DFT results

PBEsol run on tetragonal CuHfSc [No. 107] finished: elastic modulus C13 = 80.23 GPa, elastic modulus C33 = 134.6 GPa, elastic modulus C44 = 52.44 GPa, Poisson's ratio (Voigt–Reuss–Hill average) = 0.308, aggregate compressional wave velocity V_P = 4.205 km s⁻¹, S-wave velocity of the polycrystalline material = 2.216 km s⁻¹
PBEsol run on tetragonal Fe4HfGe2 [No. 136] finished: elastic modulus C13 = 163.5 GPa, elastic modulus C33 = 288.2 GPa, elastic modulus C44 = 121.1 GPa, maximum spin magnetic moment on a single atom = 0.984 μB, Poisson's ratio (Voigt–Reuss–Hill average) = 0.312, aggregate compressional wave velocity V_P = 5.634 km s⁻¹
LDA run on rhombohedral TlCaTeI [No. 160] finished: elastic modulus C13 = 20.59 GPa, elastic modulus C33 = 42.17 GPa, elastic modulus C44 = 15.97 GPa, Poisson's ratio (Voigt–Reuss–Hill average) = 0.301
PBEsol run on tetragonal NiVLaP2 [No. 119] finished: elastic modulus C13 = 88.23 GPa, elastic modulus C33 = 107.2 GPa, elastic modulus C44 = 59.68 GPa, maximum spin magnetic moment on a single atom = 0.854 μB, Poisson's ratio (Voigt–Reuss–Hill average) = 0.293, aggregate compressional wave velocity V_P = 5.333 km s⁻¹
PBEsol run on rhombohedral ZnNiPdSr [No. 160] finished: elastic modulus C13 = 22.33 GPa, elastic modulus C33 = 92.94 GPa, elastic modulus C44 = 14.63 GPa, Poisson's ratio (Voigt–Reuss–Hill average) = 0.289, aggregate compressional wave velocity V_P = 3.926 km s⁻¹, S-wave velocity of the polycrystalline material = 2.139 km s⁻¹
PBEsol run on rhombohedral Ag2PdBa [No. 166] finished: elastic modulus C13 = 17.99 GPa, elastic modulus C33 = 76.41 GPa, elastic modulus C44 = 9.41 GPa, Poisson's ratio (Voigt–Reuss–Hill average) = 0.341, aggregate compressional wave velocity V_P = 3.175 km s⁻¹, S-wave velocity of the polycrystalline material = 1.560 km s⁻¹
r2SCAN run on Na2MgSnSe4 [I-4] finished: elastic modulus C13 = 24.03 GPa, elastic modulus C33 = 20.03 GPa, elastic modulus C44 = 14.15 GPa, Poisson's ratio (Voigt–Reuss–Hill average) = 0.360, aggregate compressional wave velocity V_P = 3.061 km s⁻¹, S-wave velocity of the polycrystalline material = 1.432 km s⁻¹
PBEsol run on tetragonal AlFeLa2C [No. 123] finished: elastic modulus C13 = 37.20 GPa, elastic modulus C33 = 271.2 GPa, elastic modulus C44 = 40.98 GPa, maximum spin magnetic moment on a single atom = 0.538 μB, Poisson's ratio (Voigt–Reuss–Hill average) = 0.299, aggregate compressional wave velocity V_P = 4.882 km s⁻¹